Task: estimate the DFT-r2SCAN result for NbB2 (R-3m).
Answer: formation energy -0.68 eV per atom
In the lab, NbB2 (P6/mmm) shows a formation enthalpy of -60 kcal/mol (298 K).

Task: estimate the DFT-r2SCAN result for SrBrO4Cl (Cm, monoclinic).
Answer: magnetic moment per atom 0.00 μ_B/atom

Task: estimate the DFT-r2SCAN result for Hg2GeF6 (R3m, rhombohedral).
Answer: formation energy -2.04 eV per atom

Q: What does DFT-r2SCAN give for Ta2Pr2O7Cl2 (C2/m, monoclinic)?
A: The cell volume per atom is 14.9 Å³ per atom.

Q: What does DFT-r2SCAN give for CuErSb2 (P4/nmm, tetragonal)?
A: The cell volume per atom is 22.3 Å³ per atom.

Task: estimate the DFT-r2SCAN result for NaYC2N4 (R-3m, rhombohedral).
Answer: formation energy -0.79 eV per atom

Q: What does DFT-PBEsol give for Be2IrRuLa (I-4m2, tetragonal)?
A: The electrical resistivity of a square nanowire 8 nm wide at room temperature is 84.9 μΩ cm.

Q: What does r2SCAN+rVV10, an upper bound give for GaAg2S2Cl (Cmc2_1, orthorhombic)?
A: The polarisation switching energy barrier Eb is 130.8 meV/atom.

Q: What does r2SCAN+rVV10 give for Rb2Se2 (P-62m)?
A: The theoretical Kane energy at the minimum direct band gap is 0.09 eV.

Task: estimate the DFT-r2SCAN result for PaTlO3 (Pm-3m, cubic).
Answer: cell volume per atom 16.8 Å³ per atom

Task: estimate the DFT-r2SCAN result for ULa6O12 (R-3, rhombohedral).
Answer: formation energy -3.73 eV per atom

Q: What does DFT-r2SCAN give for Y2TlTe6 (I4/mmm, tetragonal) (wavelength: 633, thickness: 10)?
A: The chroma is 23, the solar-weighted absorptance of a planar surface is 44 %, the daylight transmittance at a film thickness of 10 nm is 68 %, the width of the photon-energy range with indefinite permittivity is 1.72 eV and the absolute reflectance anisotropy between polarizations at 633 nm is 32 points.

Task: estimate the DFT-r2SCAN result for BeLiB2N3 (Cm, monoclinic).
Answer: cell volume per atom 9.5 Å³ per atom

Q: What does DFT-PBEsol give for TiScSi (P4/nmm, tetragonal)?
A: The theoretical VBM–CBM gap is 0.00 eV.

Q: What does r2SCAN with spin-orbit coupling give for Cd2RaAs2 (I4/mmm, tetragonal)?
A: The r2SCAN spin splitting at the valence band maximum is 0.000 meV, the r2SCAN Rashba coefficient αR at the valence band maximum is 0.00 eV Å, the r2SCAN spin splitting at the conduction band minimum is 0.000 meV, the Rashba coupling strength αR at the bottom of the conduction band in r2SCAN is 0.00 eV Å and the valley splitting Δv of the valence band edge at the r²SCAN level is 0.000 meV.

Q: What does DFT-r2SCAN give for ZrNa2TeO6 (R-3, rhombohedral)?
A: The crystallographic density Dx is 4.99 g/cm^3, the energy above the lowest-energy combination of other phases is -29 meV/atom and the cohesive energy is 4.96 eV per atom.